Computed values

formula  space group  system  theory  remark  magnetization M [μB/atom]
Rh2Ni3  Immm  -  DFT (r2SCAN)  doubtful  0.8
tetragonal O4 Sn1 V1  #109  UUDD spin arrangement  DFT (r2SCAN)  -  0.0
rhombohedral O6 V3 Zr1  #148  using the ZrNb3O6 cell parameters  hybrid DFT (HSE06)  -  0.6
tetragonal Ce2 Co1 N1 Ni1  #123  -  DFT-LDA  -  0.0
cubic Fe1 N1 Sc3  #221  -  DFT (r2SCAN)  -  0.2
orthorhombic F8 In1 Li2 Ni1  #65  -  DFT (r2SCAN)  -  0.1
trigonal C1 Ga1 Mn1 Mo1  #164  -  hybrid DFT (HSE06)  -  0.8
rhombohedral Ag1 F6 Re1  #148  -  DFT (PBEsol)  -  0.2
rhombohedral B2 O6 Sn1 V1  #148  -2.4% uniaxial strain parallel to [0001]  DFT (PBEsol)  -  0.1
orthorhombic Ba3 Mn2 O5  #71  -  hybrid DFT (HSE06)  -  0.7
Ir5CoNi2  I4/mmm  -  SOGGA  -  0.4
cubic Co1 Hf1 Ir1 Sc1  #216  ε_biax = +2% in the (110) plane  MS-PBEl  -  0.3